First-principles data

1. Se4 Sn1 Zr1 (space group Imma): MACE-MPA-0 (machine-learned potential) bulk modulus B0 25 GPa
2. bct Sn (space group I4/mmm): PBEsol bulk modulus B0 56 GPa [experimental value: bulk modulus 56.65 GPa (body-centered tetragonal, high-pressure phase, extrapolated to zero pressure, diamond anvil XRD)]